## AlHfSr₂O₆ (Fm3̄m), Zr atom occupying a Sr lattice site (ZrSr), 1 out of 8
GGA-PBEsol results
mean density of states in a window of roughly ±0.4 eV centred on E_F: 0.468 states/eV per atom

## A15 CoV₃, Au atom occupying a Co lattice site (Au_Co), 1 out of 8
GGA-PBEsol results
mean density of states in a window of roughly ±0.4 eV centred on E_F: 1.148 states/eV per atom

## PdSr₃Ba (Pm3̄m), neutral vacancy on the Pd sublattice (VPd), supercell size: 35 atoms
HSE06 results
mean density of states in a window of roughly ±0.4 eV centred on E_F: 0.726 states/eV per atom

## SnNi₃ (P6₃/mmc), Sb atom occupying a Sn lattice site (SbSn), 1 out of 6
rev-vdW-DF2 results
mean density of states in a window of roughly ±0.4 eV centred on E_F: 0.803 states/eV per atom

## Ga₂Ba₅Sb (Fmmm), neutral vacancy on the Ba sublattice (VBa) (site 1 of 3), supercell size: 32 atoms
r²SCAN results
mean density of states in a window of roughly ±0.4 eV centred on E_F: 0.873 states/eV per atom

## YPt2Ge (P63/mmc), Ni substituting for Pt, 1 in 16
GGA-PBEsol results
mean density of states in a window of roughly ±0.4 eV centred on E_F: 0.410 states/eV per atom

## Nb₃Ti₅N₈ (P1̄), vanadium atom occupying a Nb lattice site (site 1 of 2), 1 out of 6
r²SCAN results
mean density of states in a window of roughly ±0.4 eV centred on E_F: 0.432 states/eV per atom
electron spin polarization in an energy window around E_F: 3.30 %
cell spin magnetic moment: 1.385 Bohr magnetons
highest spin moment of any atom: 1.580 Bohr magnetons

## AgAu₆ (P4/mmm), Ni atom occupying an Ag lattice site (NiAg), 1 out of 4
GGA-PBEsol results
mean density of states in a window of roughly ±0.4 eV centred on E_F: 0.314 states/eV per atom